Compound, Case, Method, Remark, Result
amorphous SiO2 with a surface OH density of 4.1 nm⁻², "band of the symmetric C-H stretch of CH3 bonded to C (2 modes per cell) at the reacting site after the step O-H* + SiMe3(NEt2) → O-SiMe2(NEt2)* + CH4, supercell cross-section 1.5 nm²", DFT (PBEsol), "such values missed their lab check in r2SCAN+rVV10; one small patch, and a learned potential made the glass; the product may have lower forms", intensity-weighted harmonic frequency ΣI_iω_i/ΣI_i 2958 cm⁻¹
clean Al(111), "band of the Al-Mo stretch of Mo bonded to three Al, two Cl and two O (mixed with the motion of the slab's own bonds; one mode per cell) at the reacting site after the step MoO2Cl2 → MoO2Cl* + Cl*, supercell cross-section 1.1 nm²", r²SCAN+rVV10, "such values missed their lab check in r2SCAN+rVV10; the product may have lower forms; less sure, as it couples to atoms that were held", harm. freq. 321 cm⁻¹